formula & space group & theory & result \\
\hline
AgCu$_2$Se$_4$Ta & P$\bar{4}$2m, no. 111 & r2SCAN and r2SCAN+rVV10 & largest Pockels coefficient 0.46 pm/V; largest n3r 7.14 pm/V; largest n3r over the permittivity along the field 1.10 pm/V \\
Cu$_2$MgSe$_4$Ti & I$\bar{4}$2m, no. 121 & r2SCAN & largest Pockels coefficient 5.57 pm/V; largest n3r 166 pm/V; largest n3r over the permittivity along the field 13.5 pm/V \\
copper(I) tetracyanoborate (CuBC$_4$N$_4$) & P$\bar{4}$3m, no. 215 & r2SCAN & largest Pockels coefficient 9.98 pm/V; largest n3r 55.0 pm/V; largest n3r over the permittivity along the field 16.7 pm/V; refractive index 1.767 \\
BiFMgO$_2$ & P4mm, no. 99 & r2SCAN & largest Pockels coefficient 3.43 pm/V; largest n3r 18.7 pm/V; largest n3r over the permittivity along the field 3.79 pm/V \\
Ca$_2$O$_5$W & C2, no. 5 & r2SCAN & largest Pockels coefficient 2.59 pm/V; largest n3r 16.1 pm/V; largest n3r over the permittivity along the field 1.91 pm/V \\
LaAgTa2O7 & I-4m2 & r2SCAN & largest Pockels coefficient 1.32 pm/V; largest n3r 12.0 pm/V; largest n3r over the permittivity along the field 0.62 pm/V \\
SnP2Se3S3 & R3 & r2SCAN and r2SCAN+rVV10 & largest Pockels coefficient 4.15 pm/V; largest n3r 91.4 pm/V; largest n3r over the permittivity along the field 8.48 pm/V \\
digallium trisulfide (Ga$_2$S$_3$) & Cm, no. 8 & r2SCAN and r2SCAN+rVV10 & largest Pockels coefficient 2.59 pm/V; largest n3r 28.9 pm/V; largest n3r over the permittivity along the field 3.44 pm/V \\